compound, system, method, remark, binding energy offset of the hafnium 4f7/2 photoemission peak from the substrate's own peak [eV]
amorphous HfO2 surface with F at an areal density of 6.7 atoms/nm², "surface Hf atom (bonded to 3 O and 3 F, and to S of the adsorbate; 2.7 Å below the adsorbate-free surface's top heavy atom) beside intact adsorbed H2S, coverage 0.84 per nm²", HSE06 ΔSCF on r2SCAN+rVV10 geometries, "its lab check passed, but had no case like this; one small patch, and a learned potential made the glass; the surface is metastable, as it has a lower form; less sure for a transition metal in a compound", 0.71